DFT results

Compound; Symmetry; Case; Theory; Remark; Result
Hf0.5Zr0.5O2 (Pbcn, SG 60); -; on a (001) polar-phase template at -3% epitaxial strain, in its own energetically favored orientation, one Hf16Zr16O64 quasirandom configuration; r2SCAN+rVV10; -; "mean Bader charge on Hf atoms 2.73 e; mean Bader charge on Zr atoms 2.70 e; mean Bader charge on O atoms -1.36 e"
pristine Co(0001); -; gain peak (mostly the antisymmetric C-H stretch of CH3 bonded to C) in the infrared difference spectrum (after less before, reacting groups only, field normal to the surface, 20 cm-1 line width) of the step EtSH → SEt* + H* (EtSH dissociates at a bond to H), simulation cell of 0.8 nm²; r2SCAN+rVV10; "such values missed their lab check in r2SCAN+rVV10; the product may have lower forms"; vibrational frequency in the harmonic approximation 3072 1/cm
a-InGaZnO4; -; "Zn atom (bonded to 5 O; 2.72 Å from the defect) at interstitial H (charge -1; as H on metal; nearest metals Zn at 1.6 Å, Zn at 1.8 Å, Ga at 2.6 Å, Zn at 2.7 Å and In at 3.2 Å)"; DFT (r2SCAN); "not checked against measurements; a learned potential made the glass; usually not the lowest form at this charge; without the cell's charged background, about 0.2 eV higher per unit of positive charge; with the core hole its sign may differ"; "initial-state ΔBE(Zn 1s) vs. the Zn mean in the defect-free film -0.21 eV; ΔEB(Zn 1s, initial state) with respect to the same site in the defect-free cell -0.08 eV"
monoclinic hafnium oxide; -; substitutional Si on the Hf site, spin-1/2 center with charge +1 and roughly C1 symmetry; hybrid DFT (HSE06); -; "net unpaired spin on all hafnium atoms combined -0.02 electrons; net unpaired spin on all oxygen atoms combined 1.03 electrons; net unpaired spin on all silicon atoms combined -0.01 electrons"
clean α-Al2O3(0001) slab; -; "surface Al atom (bonded to 3 O, and to O of the adsorbate; 0.3 Å above the adsorbate-free surface's top heavy atom) beside intact adsorbed Si(OEt)4, adsorbed at an areal density of 0.73/nm²"; HSE06 ΔSCF on r2SCAN+rVV10 geometries; "its lab check passed, but had no case like this; its calibration, in a metal, may not carry over"; Al 2p3/2 BE (vs. E_vac of the adsorbate-free surface, one-point calibration to experiment) 78.51 eV
amorphous SiO2 structure of typical density obtained via bond-switching moves; -; one He atom; PBE0-D3(BJ) on r2SCAN+rVV10 geometries; "not checked against measurements; the glass is a bond-switching model"; E(host + gas) − E(host) − E(free gas) at the most stable site (median of 5 cells) -0.05 eV
gaseous pyrazole; -; -; binary-encounter-Bethe (BEB) theory on Hartree-Fock orbitals with an ωB97M-V threshold; not checked against measurements; "k_ion (Maxwellian electrons, kBT = 2 eV) 2.9e-16 m³/s; k_ion (Maxwellian electrons, kBT = 3 eV) 2.1e-15 m³/s; k_ion (Maxwellian electrons, kBT = 5 eV) 1.3e-14 m³/s; k_ion (Maxwellian electrons, kBT = 10 eV) 6.5e-14 m³/s"
Ta5As4; I4/m; r2SCAN lattice parameters and atomic positions; DFT (r2SCAN); -; ⟨vF⟩ 4.30 ×10⁵ m/s
Si3Ge (P-4m2) containing 1.5×10²¹ Te atoms/cm³ in place of 12.5% of the Ge atoms; -; periodically doped ordered alloy, neutral impurities, r2SCAN cell parameters from before doping, excluding SOC; LAK on r2SCAN geometries; "the same calculation in HSE06 missed its lab check; the mass is rough, as the band is strongly mixed; the sampled k-points may miss some valleys"; "electron conductivity effective mass 0.510 m₀; unscreened plasma frequency 2.86 eV"
amorphous In-Ga-Zn oxide (In:Ga:Zn = 10:1:1); -; "Ga atom (bonded to 5 O; 3.96 Å from the defect) at an O vacancy (charge +2; the missing O was bonded to 3 In; nearest metals In at 1.9 Å, In at 2.2 Å, In at 2.6 Å, In at 3.5 Å and In at 3.7 Å)"; LAK on r2SCAN geometries; "such values missed their lab check; a learned potential made the glass; the structure isn't a minimum in HSE06; includes a lasting rearrangement of the glass"; NQCC C_Q for Ga-71 11.8 MHz
the rock-salt TiC(001) / bcc W(110) junction; -; listed from the bottom up, matched at 5:7 surface cells, strained by up to 1.8%, each crystal's close-packed rows turned from the last one's by 9°; DFT (r2SCAN); an idealized interface; "interlayer spacing (between the lower TiC and the upper W) 2.15 Å; minimum C-W distance between the bottom TiC layer and the top W layer 2.11 Å; minimum Ti-W distance between the bottom TiC layer and the top W layer 2.62 Å"
FeSi-type ruthenium monosilicide; P213; interstitial B; DD-RSH-CAM; "an unsure finite-size correction; a lower state may be missing; spin-orbit coupling matters here, and is left out; a less sure level; a charge may not be stable; this method missed its lab check"; "ε(3+/2+) − Ev 0.11 eV; Ec − ε(3+/2+) 0.35 eV"
formation of the PH3⁺/SnCl4⁻ ion pair in electron collisions with free SnCl4(PH3) molecules; -; -; PBE0-D3(BJ)//ωB97X-D3(BJ); not checked against measurements; 0 K thermochemical threshold energy 7.38 eV
β-Ga2O3(010) slab with a fluorinated surface holding 11.6 F per nm²; -; reaction GaI* + 2 F* → Ga vacancy + GaF2I(g) at a top Ga atom (originally bonded to 3 F and 2 O), cell area 1.37 nm²; r2SCAN+rVV10; "not checked against measurements; the surface is metastable, as it has a lower form"; desorption energy (E_des) of the etch product 5.06 eV
the aqueous oxidation of the Ge-H bond of GeH(GeH3)F-H (a cluster model of germanium) by H2O2; -; 3 further explicit waters, etchant at 1 mol/L, multistep oxidation; LC-ωPBE-D3(BJ)/SMD//B3LYP-D4; "this method missed its lab check; the change with temperature is unreliable; ωB97M-V's barriers for Ge and SiGe are far above those from measured etch rates"; log10 of the per-bond transition state theory rate in s⁻¹ at 80 °C in 1 M etchant -12.9
the aqueous reaction CH3C(O)OOH + [SiH2(OH)(BH3)]⁻ → CH3COOH + [SiH2(OH)(OBH3)]⁻; -; undissociated molecules at 1 mol/L in pure water, no explicit solvent; DLPNO-CCSD(T)/CBS//B3LYP-D4 plus ωB97M-V/SMD solvation; checked against only a few measurements; ΔG at 25 °C -489.8 kJ mol⁻¹
YRh2Si2; I4/mmm; r2SCAN structure; LAK + Boltzmann transport with a constant mean free path; the same calculation in r2SCAN missed its lab check; "Hall carrier density at 295 K from the absolute value of the average Hall coefficient 1.48 ×10²² cm⁻³; Hall mobility at 295 K normalized to a 1 nm mean free path 2.66 cm²/(V s)"
Cl atom loss from gaseous WCl2Br2 to form WClBr2; -; -; B2GP-PLYP-D3(BJ)//ωB97X-D3(BJ); not checked against measurements; dissociation energy at 0 K 3.98 eV
S on the Al site at the Σ5 (210)[001] symmetric tilt grain boundary of L1_2 Al3Sc; -; 2.68 solute atoms/nm²; DFT (r2SCAN); the solute changed the boundary's structure; "shortest sulfur-aluminum distance 2.27 Å; shortest sulfur-scandium distance 2.72 Å; Bader charge on the sulfur solute -1.79 e; extra boundary-normal displacement of the grains compared with the clean boundary (positive = expansion) 0.04 Å"
Ti_Te in free-standing monolayer 2H-MoTe2; -; -; dielectric-dependent range-separated hybrid r2SCAN; "the same atoms are lower as another defect; such values missed their lab check"; "ε(0/-) − Ev 1.62 eV; Ec − ε(0/-) 0.28 eV; (0/-1) transition level referenced to vacuum -3.78 eV"
one Rh atom on free-standing monolayer 1H-MoTe2 with two Te vacancies, one in each face and as close as they can be; -; -; r2SCAN+rVV10; this method missed its lab check; "E_sheet + E_free atom − E_sheet+atom at the most stable site 4.94 eV; energy of the transition state for crossing the sheet, with the free atom as zero -4.44 eV; formation energy at the most stable site, referenced to bulk Rh 0.85 eV; transition-state energy for passing through the sheet, relative to bulk Rh 1.35 eV; ΔE at the most stable site, relative to an adatom on the defect-free sheet -1.87 eV; energy at the top of the pass-through path measured from the adatom state on the pristine monolayer -1.36 eV"
reactant complex of the gas-phase oxygen transfer Ru(dmbd)(CO)2 + N2O → RuO(dmbd)(CO)2 + N2; -; "singlet; dmbd: 2,3-dimethylbutadiene"; ωB97M-V//ωB97X-D3(BJ); not checked against measurements; enthalpy relative to the separated reactants at 298 K -56.8 kJ mol⁻¹
hydrogenated a-C containing 36 atom % H (C96H54 supercell); -; one CO2 molecule, energetically preferred site in one glass model, centered 2.69 Å from the nearest atom of the unperturbed network, closest approach O–H at 2.46 Å, guest at rest; r2SCAN+rVV10; "the glass is a bond-switching model; for the intact gas, which may also react with the glass"; "guest harm. vib. freq. (highest, glass fixed) 2390 1/cm; harmonic wavenumber ν̃ of the 2nd highest guest mode in a rigid glass matrix 1350 1/cm; rigid-host harmonic frequency ω of guest mode 3 (in descending order of frequency) 630 1/cm; 4th highest harmonic frequency of the guest (host atoms fixed) 610 1/cm; 5th highest harmonic frequency of the guest (host atoms fixed) 130 1/cm; 6th highest harmonic frequency of the guest (host atoms fixed) 100 1/cm"
reaction NH3* + I* → NH2* + HI* on Al-terminated γ-TiAl(110); -; -; harmonic transition-state theory on rev-vdW-DF2; "this method missed its lab check on barriers; only an estimate, as no saddle converged"; log10 of the reverse rate coefficient in s⁻¹ per surface site at 300 °C, for unit coverages of the reacting species 8.2